Computed values

r2SCAN meta-GGA predicts that RbAlSi (P63/mmc) (on the lattice of KAlSi) (remark: without LO-TO splitting) has a highest-frequency Γ mode without LO–TO splitting of 448 cm⁻¹.

HSE06 hybrid DFT gives lead disulfide (Fd-3m) (in the SnS2 lattice) a theoretical band-gap energy of 0.8 eV.